Computed values

| Compound | Space group | Case | Theory | Result | experiment |
|---|---|---|---|---|---|
| Sc₈ZrN₆ | R3̄ | at a pressure of 4.5 GPa | r2SCAN | density of states within about 0.4 eV of the Fermi level 0.349 states/eV per atom | - |
| MnAlGe | Pmmn | spins up-down-up-down | LDA | density of states within about 0.4 eV of the Fermi level 0.974 states/eV per atom; largest spin moment on one atom 0.000 μB | MnAlGe (Cu2Sb type, P4/nmm): ordered moment 1.7 μB (for Mn, M(I) site) |
| Sn₃Cu₂AgS₈ | R3̄m | in the unit cell of Ti₃Cu₂AgS₈ | LDA | density of states within about 0.4 eV of the Fermi level 0.291 states/eV per atom | - |
| FePb₂C₆As₆ | P3̄1m | - | HISS | density of states within about 0.4 eV of the Fermi level 0.337 states/eV per atom | - |
| VNbTaO6 | P42nm | no spin | r2SCAN | density of states within about 0.4 eV of the Fermi level 0.418 states/eV per atom; energy relative to the ferromagnetic start 1044 meV per V atom | - |
| Au₆Si₂O₇ | C2/m | - | PBEsol | density of states within about 0.4 eV of the Fermi level 0.145 states/eV per atom | - |
| ZrMo2SnTe8 | P2/m | at 4 GPa | LDA | density of states within about 0.4 eV of the Fermi level 0.650 states/eV per atom | - |
| Ag₆Cu₃AlIn₂ | C2/m | - | r2SCAN | density of states within about 0.4 eV of the Fermi level 0.279 states/eV per atom | - |